O vacancy–H complex near the amorphous Al2O3/bixbyite In2O3(001) interface, d_int = 1.9 Å (in a-Al2O3, from interface #1)
functional: DFT-HSE06
remark: one site in one model
net magnetic moment (spin only) in charge state +1: 0.00 μ_B
shortest bond distance from the H atom, to a neighbouring Al, charge state +1: 1.644 Å
q_IAO(H), charge state +1: -0.25 e

the reaction Sc(Me-amd)2* → Sc(Me-amd)* + Me-amd* on Al/Sc-terminated Al3Sc(111), Me-amd: N,N'-dimethylacetamidinate
functional: harmonic transition-state theory on rev-vdW-DF2
remark: this method missed its lab check on barriers
log10 of the rate constant of the forward reaction in s⁻¹ at 200 °C: 0.4
log10 of the rate constant of the forward reaction in s⁻¹ at 300 °C: 2.4
log10 of the rate constant of the forward reaction in s⁻¹ at 400 °C: 3.8
lg(k_rev/s⁻¹) at 300 °C, site-normalised, unit coverages: 8.2

amorphous In-Ga-Zn-O (In:Ga:Zn = 1:3:2), O atom (bonded to 1 In, 1 Ga and 2 Zn; 3.34 Å from the defect) at an O vacancy (charge 0; the missing O was bonded to 1 In, 1 Ga and 1 Zn; nearest metals Ga at 1.4 Å, Zn at 1.6 Å, In at 2.4 Å, Ga at 3.1 Å and In at 3.4 Å)
functional: DFT-r2SCAN
remark: such values missed their lab check; a learned potential made the glass
¹⁷O NMR quadrupolar coupling parameter C_Q: -2.54 MHz
quadrupole asymmetry parameter η: 0.49

gas-phase protolysis MoH2Cp2 + HI → MoH2CpI + CpH
functional: r2SCAN-D4//ωB97X-D3(BJ)
remark: the same calculation in ωB97M-V missed its lab check on transition metals' reaction enthalpies
ΔHr(T = 298 K): 122.1 kJ mol⁻¹

amorphous Si3N4 terminated with 4.3 F atoms and 4.3 NH groups per nm², etch step (*N)3SiF + HCl(g) → (*N)2SiClF + *NH (HCl breaking the Si-N back bond), site: Si, initial bonds: F 1.58 Å, N 1.73 Å, N 1.77 Å, N 1.80 Å, bond broken: 1.77 Å, cell area: 1.16 nm²
functional: r2SCAN+rVV10
remark: its edge-sharing tetrahedra may be unusually reactive; one patch of a glass that a learned potential made; one site of one small amorphous model; the surface is metastable, as it has a lower form
zero-point energy difference, product minus isolated reactants: 0.15 eV

amorphous InGaZnO4 quenched at 3 K/ps, Ga atom (bonded to 4 O at 1.81 to 1.90 Å), melt-quench model no. 4, without defects
functional: DFT-r2SCAN
remark: such values missed their lab check; a learned potential made the glass; the sign means little, as η is near 1
⁷¹Ga quadrupole coupling constant (C_Q): -25.0 MHz
quadrupole asymmetry parameter η: 0.96

the aqueous cleavage of the Si-N bond of Si(NH2)2F-NH2 (a cluster model of silicon nitride) by HF, 3 further explicit waters, etchant at 1 mol/L, an alternative to the lowest path found, associative path
functional: DLPNO-CCSD(T)/CBS//B3LYP-D4 plus ωB97M-V/SMD solvation
remark: this method missed its lab check; ωB97M-V's Si-N barriers are far below those from measured etch rates
overall free-energy barrier ΔG‡ (25 °C, largest climb from the reactants or any earlier minimum): 45.7 kJ mol⁻¹

cubic NiSi2 (221) surface (Fm-3m), outer planes as cut: Ni/Si2/Ni/Si2 at depths of 0.0/0.5/0.9/1.4 Å
functional: optB88-vdW//rev-vdW-DF2
remark: not checked against measurements; in this method the crystal is unstable against its neighbouring phases
γ_surf (at mid-range chemical potentials): 1.32 J/m^2

reaction Al(CH3CH(CH2)CH3)3Br* + TiBr3* → Al(CH3CH(CH2)CH3)2Br* + Ti(CH3CH(CH2)CH3)Br3* on Al-terminated γ-TiAl(110)
functional: harmonic transition-state theory on r2SCAN+rVV10//rev-vdW-DF2
remark: the same calculation in rev-vdW-DF2 missed its lab check on barriers; the energy of spin polarization is rev-vdW-DF2's; the slab's lower magnetic state isn't used
log10 of the site-normalized forward rate constant in s⁻¹ at unit coverages, 200 °C: 3.6
log10 of the site-normalized forward rate constant in s⁻¹ at unit coverages, 300 °C: 5.0
log10 of the site-normalized forward rate constant in s⁻¹ at unit coverages, 400 °C: 6.1

face-centered cubic Al, Sb at a substitutional site (Sb_Al)
functional: RPBE
remark: the same calculation in PBEsol missed its lab check
trace of the relaxation volume tensor: 13.6 Å^3
rate of change of formation energy with (111) in-plane biaxial tensile strain: -70 meV/%
dE_f/dε (uniaxial stress ∥ [100], tensile ε > 0): -19 meV/%

the gas-phase dissociation nPrCHO → nPr + HCO, parent molecule: butanal
functional: r2SCAN-D4//ωB97X-D3(BJ)
remark: not checked against measurements
bond dissociation energy D_0: 3.27 eV

Si dangling bond backed by three C near the nitrided SiO2/4H-SiC interface on the polar faces, 0.7 Å into the 4H-SiC from interface 1, the Si face, (0001), of 4H-SiC against nitrided SiO2
functional: DFT-HSE06
remark: one site in one model; this method failed its lab check
U_eff (q = 0): 1.30 eV